DFT results

formula & space group & case & theory & remark & result \\
\hline
bilayer of α-In2Se3-type In2S3 (fourfold side up) on α-In2Se3-type In2S3 (fourfold side down) in AbBcA AcBbA stacking & - & under a normal load of 1 GPa, stacking sequence read from the bottom, uppercase = anion & r2SCAN+rVV10 & not checked against measurements; a layer's own planes slip at some shifts, so it may keep its form only by symmetry & energy (enthalpy) relative to AbBcA BaCcB stacking 155.94 meV per unit cell; vertical distance between the nearest atomic planes of adjacent layers 3.568 Å \\
4H-SiC & P63mc & Ge on Si's site next to a vacancy of C, on the hexagonal site of Si and the quasi-cubic site of C, net spin 1 μB at charge -1 and 0 μB at charge -2 & HISS & this method missed its lab check & charge-state transition level (−/2−) referenced to the VBM 3.12 eV; charge-state transition level (−/2−) under the CBM 0.56 eV \\
rutile SnO$_{2}$ & - & pair made of nitrogen on the oxygen site and zinc on the tin site, charge 0, spin 1/2, about C1 symmetry, nucleus: O with 1 N at 1.34 Å, 1 Zn at 2.15 Å and 1 Sn at 2.27 Å, part of the defect, 1.34 Å from the atom with the most spin & r2SCAN on HSE06 geometries & in a test radical the isotropic part was over 25% off the all-electron value & Fermi contact hyperfine coupling a$_{iso}$ of ¹⁷O -45.3 MHz; ¹⁷O anisotropic hfi parameter (A∥ − a)/2 -42.7 MHz \\
gas-phase reaction Ti(NH$_{2}$)$_{3}$F + NH$_{3}$ → Ti(NH$_{2}$)$_{4}$ + HF & - & - & r2SCAN-D4//ωB97X-D3(BJ) & the same calculation in ωB97M-V missed its lab check on activation energies; the saddle lies below the separated products & H(TS) − H(separated reactants) at 298 K on the singlet (S = 0) surface 66.2 kJ mol⁻¹ \\